First-principles data

Ga1 In1 Yb1 (space group P63mc) was studied in r²SCAN, where its electrical resistivity due to phonon scattering at 300 K in the direction of highest conductivity, calculated with r²SCAN equals 16.03 μΩ cm, its ratio of the largest to the smallest principal resistivity calculated with r2SCAN equals 2.51, its r2SCAN electron-phonon resistivity at 77 K in the Ziman approximation equals 3.82 μΩ cm, its temperature coefficient of resistivity (TCR) due to electron-phonon scattering at 300 K, calculated with r2SCAN equals 0.349 % per K, its Drude mean free time of electrons at 300 K from the r2SCAN functional equals 51.1 fs and its plasma energy ħω_p (r2SCAN) equals 2.18 eV.
YCuSn (space group P63mc) was studied in r²SCAN, where its electrical resistivity due to phonon scattering at 300 K in the direction of highest conductivity, calculated with r²SCAN equals 19.54 μΩ cm, its ratio of the largest to the smallest principal resistivity calculated with r2SCAN equals 3.01, its r2SCAN electron-phonon resistivity at 77 K in the Ziman approximation equals 4.24 μΩ cm, its temperature coefficient of resistivity (TCR) due to electron-phonon scattering at 300 K, calculated with r2SCAN equals 0.36 % per K, its Drude mean free time of electrons at 300 K from the r2SCAN functional equals 52.2 fs and its plasma energy ħω_p (r2SCAN) equals 1.93 eV.
Li2 Si1 (space group R-3m) was studied in r²SCAN, where its electrical resistivity due to phonon scattering at 300 K in the direction of highest conductivity, calculated with r²SCAN equals 13.49 μΩ cm, its ratio of the largest to the smallest principal resistivity calculated with r2SCAN equals 3.67, its r2SCAN electron-phonon resistivity at 77 K in the Ziman approximation equals 2.05 μΩ cm, its relative temperature coefficient of the electron-phonon resistivity, d(ln ρ)/dT, at 300 K equals 0.394 % per K, its Drude mean free time of electrons at 300 K from the r2SCAN functional equals 15.9 fs and its plasma energy ħω_p (r2SCAN) equals 4.15 eV.
Within r²SCAN, Ir1 Sb1 Sc1 (space group F-43m) is found to have an electrical resistivity due to phonon scattering at 300 K in the direction of highest conductivity, calculated with r²SCAN of 28.81 μΩ cm, a ratio of the largest to the smallest principal resistivity calculated with r2SCAN of 1, a r2SCAN electron-phonon resistivity at 77 K in the Ziman approximation of 4.80 μΩ cm, a temperature coefficient of resistivity (TCR) due to electron-phonon scattering at 300 K, calculated with r2SCAN of 0.36 % per K, a Drude mean free time of electrons at 300 K from the r2SCAN functional of 8.5 fs and a plasma energy ħω_p (r2SCAN) of 4.46 eV.
Within r²SCAN, CaMg2 (space group Fd-3m) is found to have an electrical resistivity due to phonon scattering at 300 K in the direction of highest conductivity, calculated with r²SCAN of 9.31 μΩ cm, a ratio of the largest to the smallest principal resistivity calculated with r2SCAN of 1, a phonon-limited electrical resistivity at 77 K from the Ziman formula of 1.30 μΩ cm, a temperature coefficient of resistivity (TCR) due to electron-phonon scattering at 300 K, calculated with r2SCAN of 0.37 % per K, a Drude mean free time of electrons at 300 K from the r2SCAN functional of 18.8 fs and a plasma energy ħω_p (r2SCAN) of 5.28 eV.
niobium monoarsenide (space group P-6m2) was studied in r²SCAN, where its electrical resistivity due to phonon scattering at 300 K in the direction of highest conductivity, calculated with r²SCAN equals 15.31 μΩ cm, its ratio of the largest to the smallest principal resistivity calculated with r2SCAN equals 2.63, its r2SCAN electron-phonon resistivity at 77 K in the Ziman approximation equals 2.88 μΩ cm, its temperature coefficient of resistivity (TCR) due to electron-phonon scattering at 300 K, calculated with r2SCAN equals 0.39 % per K, its Drude mean free time of electrons at 300 K from the r2SCAN functional equals 48.6 fs and its plasma energy ħω_p (r2SCAN) equals 1.96 eV.
Cd1 Hg1 Mg1 Y1 (space group F-43m) was studied in r²SCAN, where its electrical resistivity due to phonon scattering at 300 K in the direction of highest conductivity, calculated with r²SCAN equals 11.71 μΩ cm, its ratio of the largest to the smallest principal resistivity calculated with r2SCAN equals 1, its r2SCAN electron-phonon resistivity at 77 K in the Ziman approximation equals 2.41 μΩ cm, its temperature coefficient of resistivity (TCR) due to electron-phonon scattering at 300 K, calculated with r2SCAN equals 0.35 % per K, its Drude mean free time of electrons at 300 K from the r2SCAN functional equals 13.7 fs and its plasma energy ħω_p (r2SCAN) equals 5.53 eV.
Al1 La2 Si3 (space group Imm2) was studied in r²SCAN, where its electrical resistivity due to phonon scattering at 300 K in the direction of highest conductivity, calculated with r²SCAN equals 16.24 μΩ cm, its ratio of the largest to the smallest principal resistivity calculated with r2SCAN equals 1.76, its r2SCAN electron-phonon resistivity at 77 K in the Ziman approximation equals 2.89 μΩ cm, its relative temperature coefficient of the electron-phonon resistivity, d(ln ρ)/dT, at 300 K equals 0.38 % per K, its Drude mean free time of electrons at 300 K from the r2SCAN functional equals 14.2 fs and its plasma energy ħω_p (r2SCAN) equals 3.92 eV.
H2 Mg1 Rh1 (space group P4/mmm) was studied in r²SCAN, where its electrical resistivity due to phonon scattering at 300 K in the direction of highest conductivity, calculated with r²SCAN equals 4.65 μΩ cm.
Cd2 Pt2 Sr1 (space group P4/mmm) was studied in r²SCAN, where its electrical resistivity due to phonon scattering at 300 K in the direction of highest conductivity, calculated with r²SCAN equals 10.83 μΩ cm, its ratio of the largest to the smallest principal resistivity calculated with r2SCAN equals 1.11, its r2SCAN electron-phonon resistivity at 77 K in the Ziman approximation equals 2.39 μΩ cm, its temperature coefficient of resistivity (TCR) due to electron-phonon scattering at 300 K, calculated with r2SCAN equals 0.343 % per K, its Drude relaxation time at 300 K equals 17.4 fs and its plasma energy ħω_p (r2SCAN) equals 5.01 eV.
Within r²SCAN, beta-molybdenum digermanide (space group I4/mmm) is found to have an electrical resistivity due to phonon scattering at 300 K in the direction of highest conductivity, calculated with r²SCAN of 19.61 μΩ cm, a ratio of the largest to the smallest principal resistivity calculated with r2SCAN of 1.66, a r2SCAN electron-phonon resistivity at 77 K in the Ziman approximation of 2.88 μΩ cm, a temperature coefficient of resistivity (TCR) due to electron-phonon scattering at 300 K, calculated with r2SCAN of 0.383 % per K, a Drude mean free time of electrons at 300 K from the r2SCAN functional of 39.2 fs and a plasma energy ħω_p (r2SCAN) of 2.16 eV.
Within r²SCAN, Ni2 Pt1 Zr1 (space group Cmcm) is found to have an electrical resistivity due to phonon scattering at 300 K in the direction of highest conductivity, calculated with r²SCAN of 17.79 μΩ cm, a ratio of the largest to the smallest principal resistivity calculated with r2SCAN of 1.61, a r2SCAN electron-phonon resistivity at 77 K in the Ziman approximation of 3.29 μΩ cm, a temperature coefficient of resistivity (TCR) due to electron-phonon scattering at 300 K, calculated with r2SCAN of 0.366 % per K, a Drude mean free time of electrons at 300 K from the r2SCAN functional of 36.3 fs and a plasma energy ħω_p (r2SCAN) of 2.45 eV.
Within r²SCAN, Pd1 Th2 (space group I4/mcm) is found to have an electrical resistivity due to phonon scattering at 300 K in the direction of highest conductivity, calculated with r²SCAN of 49.16 μΩ cm.
Within r²SCAN, Cs1 Cu4 S3 (space group P4/mmm) is found to have an electrical resistivity due to phonon scattering at 300 K in the direction of highest conductivity, calculated with r²SCAN of 68.95 μΩ cm.
Within r²SCAN, In2 Lu1 Mg1 (space group P4/mmm) is found to have an electrical resistivity due to phonon scattering at 300 K in the direction of highest conductivity, calculated with r²SCAN of 8.45 μΩ cm, a ratio of the largest to the smallest principal resistivity calculated with r2SCAN of 1.07, a r2SCAN electron-phonon resistivity at 77 K in the Ziman approximation of 1.69 μΩ cm, a temperature coefficient of resistivity (TCR) due to electron-phonon scattering at 300 K, calculated with r2SCAN of 0.349 % per K, a Drude mean free time of electrons at 300 K from the r2SCAN functional of 19.0 fs and a plasma energy ħω_p (r2SCAN) of 5.41 eV.
Within r²SCAN, B1 Li2 Pt2 (space group Pbam) is found to have an electrical resistivity due to phonon scattering at 300 K in the direction of highest conductivity, calculated with r²SCAN of 11.48 μΩ cm, a ratio of the largest to the smallest principal resistivity calculated with r2SCAN of 1.21, a r2SCAN electron-phonon resistivity at 77 K in the Ziman approximation of 1.59 μΩ cm, a relative temperature coefficient of the electron-phonon resistivity, d(ln ρ)/dT, at 300 K of 0.407 % per K, a Drude mean free time of electrons at 300 K from the r2SCAN functional of 19.5 fs and a plasma energy ħω_p (r2SCAN) of 4.43 eV.